Simulation summary

Task: estimate the rev-vdW-DF2 result for the surface reaction WCl$_5$_ad → WCl$_4$_ad + Cl_ad on Si-terminated WSi$_2$(112) (tetragonal phase) in the presence of 7.2 coadsorbed H per nm² (surface cell area 1.24 nm²) (remark: this method missed its lab check on clean surfaces' barriers; the layer rearranges into a higher form than its reference, and a lower one may exist; the surface itself rearranges).
Answer: intrinsic activation energy of the surface step, from the adsorbed reactant 0.54 eV

Task: estimate the rev-vdW-DF2//r²SCAN+rVV10 result for the etch step (*Si)SiCl3 + Cl(g) → *Si• + SiCl4(g) (Cl• breaking the last Si-Si back bond; once the site has reacted with 2 Cl2) on Si$_{0.5}$Ge$_{0.5}$(100)-(2×1) surface, each dimer atom capped by one Cl (initial bond lengths of one Si at the site: Si–Cl 2.05, 2.06 and 2.06 Å, Si–Si 2.46 Å, 1.22 nm² surface cell) (remark: not checked against measurements; includes the strain of a crowded layer; one random arrangement of the alloy).
Answer: E$_{des}$(product) 0.30 eV

Q: What does GGA-PBEsol give for the band of the Si-O stretch of OH bonded to Si (mixed with the motion of the slab's own bonds; bend of OH bonded to Si; 2 modes per cell) at the reacting site before the step O-SiMe3* + ZnEt2 → O-ZnEt* + SiMe3Et (earlier: SiMe3(NMe2) binds at O-H and loses NMe2 as HNMe2) on α-cristobalite SiO2(101) with 4.9 single silanols per nm² (1.6 nm² cell) (remark: not checked against measurements; rough, from few k-points)?
A: The total in-plane IR intensity per cell (both components added) is 170 km/mol.

Q: What does rev-vdW-DF2 give for an interstitial F atom in the subsurface layers of the Si/Ti-terminated Ti$_5$Si$_3$(0001) slab (5 F adatoms per cell (10.4 nm⁻²), the most weakly bound one moved to its preferred site between 2.15 and 4.3 Å deep while the rest remain adsorbed)?
A: The vibrational wavenumber of F in the frozen host (lowest of its three modes) is 263 cm-1, the F vib. freq. (fixed host, 2nd highest of 3 modes) is 264 cm-1 and the vibrational wavenumber of F in the frozen host (highest of its three modes) is 273 cm-1.

Q: What does r²SCAN give for a free-standing 1.28 nm thick (100) film of NiSi [Pnma] (20 atomic layers, both faces Si-terminated and cut 0.87 Å above the next Ni layer, with 5.4 Cl atoms/nm² adsorbed in an ordered layer on the top face)?
A: The DOS(E$_F$) normalised by the number of atoms in the conductor is 0.376 states/(eV atom).

Q: What does DFT-LDA give for a monolayer of Ga$_2$Se$_2$Te adopting the α-In$_2$Se$_3$ structure, layer sequence Se–Ga–Te–Ga–Se from top to bottom (polar starting point (bottom metal in tetrahedra, top metal in octahedra), relaxed) (remark: not checked against measurements; rough, as the gap is nearly or fully closed; the polar form is unstable; another form is lower than the polar one)?
A: The vertical centre-to-centre distance between the highest and lowest atoms is 6.69 angstrom, the vertical position of the middle anion relative to the mean of the two metal heights (positive up) is 0.349 angstrom, the OOP 2D polarization (positive when pointing up) is -7.64 pC/m and the electrostatic potential offset of the upper vacuum from the lower vacuum is -0.862 V.

Q: What does ωB97M-V//ωB97X-D3(BJ) give for the gas-phase addition VOCl3 + BCl3 → V(BCl2O)Cl4 (remark: not checked against measurements)?
A: The TS enthalpy at 298 K relative to separated reactants (singlet pathway, step 1 of 2) is 67.1 kJ/mol.

Q: What does r²SCAN on HSE06 geometries give for $\mathrm{Pt_{Si}}$–$\mathrm{Sb_{Si}}$ in silicon (charge 0, spin 1/2, about Cs symmetry, nucleus: Si with 4 Si at 2.35 to 2.37 Å, 3.85 Å from the atom with the most spin, mean of 2 alike)?
A: The Voronoi spin population of the atom is 0.043 electrons.

Task: estimate the RPBE//rev-vdW-DF2 result for CH$_3$OH on C$_6$H$_6$-precovered Mo(321) (1.2 C$_6$H$_6$/nm²) (surface cell area 1.67 nm²) (remark: the same calculation in rev-vdW-DF2 missed its lab check on clean surfaces; the clean surface's cell may differ in width).
Answer: E$_{ads}$ − E$_{ads}$(clean surface), positive if weaker 0.07 eV

Task: estimate the BEEF-vdW on rescaled rev-vdW-DF2 geometries result for Ge in place of one Si atom 0.3 Å below the Si-terminated C49-TiSi2(021) surface (axes a < c < b) (remark: the same calculation in rev-vdW-DF2 missed its lab check on pure metals; the real surface would probably be partly covered by its own adatoms).
Answer: E$_f$(Ge_Si) with respect to solid Ge and Si -0.35 eV and segregation energy E$_{seg}$ with respect to the same type of site at a depth of 5.1 Å (negative if this site is favoured) -0.75 eV

Task: estimate the HSE06 ΔSCF on r²SCAN+rVV10 geometries result for a C atom (bonded to 3 H and N; one of 4 alike) of intact adsorbed SiH2(NMe2)2 on amorphous HfO2 with 6.7 OH per nm² (coverage 0.84 per nm²) (remark: not checked against measurements; one small patch, and a learned potential made the glass).
Answer: core-level C 1s binding-energy shift (relative to C bonded to 3 H and N in gaseous SiH2(NMe2)2) -1.08 eV

Q: What does r²SCAN+rVV10 give for the reaction In-O + CH3OH → In-OCH3 + H-O of one molecule with one In-O bond in amorphous In2O3 (at one 2.19 Å bond picked as typical, with the attacked In bonded to 6 O, and the leaving O to 4 In at angles of 97°, 98° and 99° to the bond) (remark: this method missed its lab check on reaction energies; a learned potential made the glass; other bonds change too; the search is unsure in glasses with a metal; the molecule splits at another bond first; the attacked bond doesn't fully break)?
A: The reaction free energy (25 °C, 1 bar of each gas) is 3.71 eV, the reaction free energy (400 °C, 1 bar of each gas) is 4.50 eV and the reaction free energy (900 °C, 1 bar of each gas) is 5.50 eV.

Q: What does GGA-PBEsol give for Y-substituted Pbca HfO$_2$ (antipolar orthorhombic), Y/(all cations) = 12.5%, compensating O vacancy site fraction = 3.12% (polar-phase (111) in-plane lattice, ε$_∥$ = -2%, this phase in its lowest-energy epitaxial orientation, single quasirandom Hf$_{28}$Y$_4$O$_{62}$ supercell) (remark: not checked against measurements)?
A: The shortest edge length of the pseudo-cubic unit cell is 5.033 angstrom, the intermediate pseudocubic lattice constant is 5.079 angstrom and the longest cell edge in the pseudocubic setting is 5.176 angstrom.

Task: estimate the HSE result for a substitutional As impurity at the Si site paired with a substitutional vanadium impurity at the Si site in 4H-silicon carbide (4H polytype, charge +1, spin 1/2, on the hexagonal site of Si and the quasi-cubic site of Si, about Cs symmetry, nucleus: C with 2 Si at 1.90 Å, 1 As at 1.91 Å and 1 V at 2.02 Å, 2.02 Å from the atom with the most spin).
Answer: ¹³C hyperfine tensor eigenvalue with the smallest absolute value -19.8 MHz, ¹³C hyperfine tensor eigenvalue with the second-largest absolute value -21.4 MHz, largest-magnitude principal value of the ¹³C hyperfine tensor -22.3 MHz and core-polarization contribution to the ¹³C isotropic hyperfine coupling constant 3.55 MHz

Q: What does r²SCAN give for polar orthorhombic ZrO$_2$ (space group Pca2_1) with 3.12% of the cations replaced by La and 1.56% of the anions replaced by H (zero external stress, random alloy modelled by one Zr$_{31}$LaO$_{63}$H SQS) (remark: not checked against measurements)?
A: The calculated band-gap energy (counting any defect levels) is 4.33 eV.

Q: What does RPBE//r²SCAN+rVV10 give for the reaction N-SiH2(NHtBu)* + H → N-SiH(NHtBu)* + H2 (hydrogen abstraction by a radical; following N-H* + SiH2(NHtBu)2 → N-SiH2(NHtBu)* + tBuNH2; the grafted Si is bonded to one NH of the surface) on β-Si3N4(0001) with 6.0 NH2 and 6.0 NH per nm² (1.50 nm² cell) (remark: not checked against measurements; no other adsorption site was searched)?
A: The reactant adsorption energy (negative if bound) is 0.11 eV.

Task: estimate the HSE06//r²SCAN+rVV10 result for the (0001) surface of AlN, three quarters of its topmost aluminum atoms capped by OH and the remainder by H$_2$O, following adsorption of 4.0 HCl per square nanometer (1.00 nm² surface cell) (remark: a rebuilt layer, which a real surface needn't reach; the polar slab has an unscreened field; the starting surface has a lower form).
Answer: VBM of the upper half of the slab vs. vacuum -7.65 eV

Q: What does PBEsol molecular dynamics give for one impact of a neutral 8 eV He atom on bare W(100) (incident along the normal, on a line that passes 1.29 Å from W at the top and 1.64 Å from W at the top, slab at 0 K) (remark: not checked against measurements; the slab relaxed to another structure in this functional; one trajectory, not a mean)?
A: The maximum depth d$_{max}$ of He below the topmost host atom (negative above it) is 0.36 angstrom and the greatest recoil energy of any of the slab's atoms is 0.48 eV.

Q: What does rev-vdW-DF2 give for Al(dmap)(CH3)2 adsorbed on Al/Cu-terminated θ-CuAl2(101) (dmap: 1-dimethylamino-2-propoxide)?
A: The nearest surface Al distance from adsorbate O is 1.89 angstrom, the d$_{max}$(Al-C) within the adsorbate is 1.97 angstrom, the d$_{max}$(C-C) within the adsorbate is 1.54 angstrom, the intra-adsorbate Al–O bond length is 1.88 angstrom, the intra-adsorbate C–O bond length is 1.47 angstrom and the intra-adsorbate Al–N bond length is 2.07 angstrom.

Task: estimate the r²SCAN result for an O atom (bonded to 1 In and 2 Ga; 3.60 Å from the defect) at interstitial H (charge +1; as a hydroxyl; nearest metals Ga at 2.4 Å, Ga at 2.5 Å, In at 2.5 Å, Ga at 2.6 Å and In at 2.8 Å) in indium gallium oxide (amorphous, 1 In per 2 Ga) (remark: such values missed their lab check; a learned potential made the glass).
Answer: ¹⁷O quadrupole coupling C_Q (eQV_zz/h) 5.12 MHz and η (EFG) 0.29

Q: What does PBE0-D3(BJ)/SMD//B3LYP-D4 give for the aqueous cleavage of the Si-N bond of Si(OSiH3)3-NHSiH3 (a cluster model of silicon oxynitride) by two HF (3 further explicit waters, etchant at 1 mol/L, its parts already together, associative path) (remark: this method missed its lab check; the change with temperature is unreliable; ωB97M-V's Si-N barriers are far below those from measured etch rates)?
A: The base-10 logarithm of the per-bond Eyring rate in s⁻¹ at 80 °C and a pre-associated etchant concentration of 1 mol L⁻¹ is 2.9.

Task: estimate the RPBE//rev-vdW-DF2 result for SiH$_3$Cl on the Si-terminated (10$\bar{1}$2) surface of NbSi$_2$ precovered with 5.2 I/nm² (surface cell area 1.53 nm²) (remark: the same calculation in rev-vdW-DF2 missed its lab check on clean surfaces).
Answer: surface binding energy of the adsorbate, E$_b$ (negative if bound) 0.29 eV

Q: What does rev-vdW-DF2 give for the SiH$_2$Cl$_2$* → SiHCl$_2$* + H* step on Ni-terminated δ-Ni$_2$Si (100) (indexed with b < a < c) bearing a precoverage of 22.9 Ni per square nanometre (surface cell area 1.05 nm²) (remark: this method missed its lab check on clean surfaces' barriers; an adsorbed state may be short-lived; it may split as it lands; the saddle is mainly another motion than the bond's breaking)?
A: The intrinsic activation energy of the surface step, from the adsorbed reactant is 0.04 eV.

Task: estimate the HSE result for interstitial Se in zinc-blende ZnSe [F-43m] (in its lowest form at each charge) (remark: not checked against measurements).
Answer: Ω$_{rel}$ at q = 0 29.2 Å^3, minimum dE_f/dε over defect orientations for biaxial tensile strain in the (001) plane, charge state 0 -152 meV/%, biaxial strain coefficient of the defect formation energy ((001) plane, tensile positive), highest value over all orientations, charge state 0 -47 meV/%, rate of change of the formation energy with uniaxial-stress tensile strain along [110], q = 0, lowest value over orientations -76 meV/% and dE_f/dε for uniaxial stress ∥ [110] (ε > 0 in tension, q = 0, max. over orientations) -24 meV/%